Calculated properties

r2SCAN+rVV10 run on Ga4GeSb2S (I-42m, no. 121) finished: largest eigenvalue of κ_lat (r2SCAN, phonon BTE, T = 300 K) = 8.91 W/(m K)
r2SCANh run on Ag2HgGeTeSe3 (Cm, no. 8) finished: formation enthalpy = -0.25 eV per atom
hybrid DFT (HSE06) run on wurtzite-stannite Cu2HgSiS4, temperature: 300 finished: average lattice thermal conductivity without isotope scattering at room temperature from the Boltzmann transport equation using HSE06 = 1.81 W/(m K), Γ_4ph/Γ_total of heat-carrying modes (300 K, BTE, HSE06) = 22.2 %, phonon MFP at 50% of cumulative κL at room temperature from the HSE06 Boltzmann transport equation = 109.8 nm
r2SCAN+rVV10 run on K3SbSe3 (P2_13, no. 198) finished: total magnetic moment per atom = 0.00 μ_B/atom
the Boltzmann equation for a metal (on r2SCAN's electron-phonon coupling, with PBEsol's spin-orbit correction) run on La4GeTe3 (Cmmm, no. 65) finished: electron λ_mfp (300 K, r2SCAN, any SOC correction applied) = 7.9 nm, ρph(300 K) from r2SCAN with any SOC correction = 37.06 micro-ohm cm, r2SCAN resistivity of a square wire of width 8 nm at room temperature, including any spin-orbit correction = 58.2 micro-ohm cm, r2SCAN Drude scattering time τ of electrons at room temperature, including any SOC correction = 14.0 fs, maximum-to-minimum directional resistivity ratio from r2SCAN with any spin-orbit coupling correction = 1.06, r2SCAN electron-phonon resistivity at room temperature in the lowest-resistivity direction, including any SOC correction = 35.97 micro-ohm cm
hybrid DFT (HSE06) run on ilmenite CdSnO3 finished: HSE06 lattice thermal conductivity in the a direction at room temperature from the phonon BTE = 8.21 W/(m K), b-axis lattice thermal conductivity at room temperature (HSE06, phonon BTE) = 8.21 W/(m K), HSE06 κph(300 K) along the crystallographic c axis from the Peierls–Boltzmann equation = 5.64 W/(m K), phonon MFP at 50% of cumulative κL at room temperature from the HSE06 Boltzmann transport equation = 57.1 nm, average lattice thermal conductivity without isotope scattering at room temperature from the Boltzmann transport equation using HSE06 = 7.45 W/(m K), Γ_4ph/Γ_total of heat-carrying modes (300 K, BTE, HSE06) = 10.7 %
r2SCAN+rVV10 run on ordered Ba1.5Sr1.5SbN (10-10) surface (P6_3/mmc, no. 194) finished: E_vac − E_VBM = 3.05 eV
r2SCAN+rVV10 run on InAl4Sb5 (Imm2), (010) surface finished: surface energy γ = 0.68 J/m^2
strained cells' stresses (r2SCAN+rVV10) run on wurtzite-derived orthorhombic ZnSnN2 (Pna2_1, no. 33) finished: AMSET input longitudinal modulus = 248 GPa
DFT (r2SCAN) run on Fe5Ir4 (I4/mmm, no. 139) finished: shear modulus G = 89 GPa, Young's modulus of elasticity = 238 GPa
DFT (r2SCAN) run on Ba3Ag3In (Cmcm), (001) surface finished: surface energy γ = 0.46 J/m^2
r2SCAN+rVV10, from the Fermi surface run on KTaSe3 (P63mc) finished: ⟨ħω_p⟩ = 0.84 eV